* Zr2Co3NiSi4 (C222): PBEsol volume 13.2 Å³/atom